Computed values

According to r2SCAN with HSE06 band edges, YB2 on ZnS(110) (remark: this method failed its lab check) has an electron barrier of 1.31 eV and a hole barrier of 2.05 eV. At the r2SCAN with HSE06 band edges level, the Ti5Ge3/Si(001) contact shows an electron barrier of 0.33 eV and a hole barrier of 0.79 eV. According to r2SCAN with HSE06 band edges, the Pd2Ge/GaN(000-1) contact (remark: this method failed its lab check) has an electron barrier of 2.12 eV and a hole barrier of 1.03 eV. At the r2SCAN+rVV10 with HSE06 band edges level, a NiSb2(110) contact to BaSrTi2O6(110) [perovskite (100)] (remark: this method failed a lab check: a barrier's change between two metals on one substrate) shows an electron barrier of 0.25 eV and a hole barrier of 3.05 eV. At the HSE06 level, Ga in place of In at the interface of Au(001) on InP(001) (1.43×10¹⁴ per cm²) (remark: an idealized interface; the same calculation in r2SCAN failed its lab check on Si and Ge) shows an electron barrier of 0.45 eV and a hole barrier of 0.90 eV. At the r2SCAN+rVV10 with HSE06 band edges level, I4/mmm MoSi2(001) on I-42d MgGeP2(110) (remark: this method failed a lab check: a barrier's change between two metals on one substrate) shows an electron barrier of 0.97 eV and a hole barrier of 1.12 eV. At the r2SCAN with HSE06 band edges level, the Mg/InP(110) contact (remark: this method failed a lab check: a barrier's change between two contacts on one III–V crystal; this method failed a lab check: a barrier's change between two nitrides or other such compounds on Si or Ge) shows an electron barrier of 0.03 eV and a hole barrier of 1.31 eV. At the r2SCAN+rVV10 with HSE06 band edges level, R-3m PtTe(0001) on Fm-3m NaCl(100) (remark: this method failed a lab check: a barrier's change between two metals on one substrate) shows an electron barrier of 3.70 eV and a hole barrier of 2.99 eV.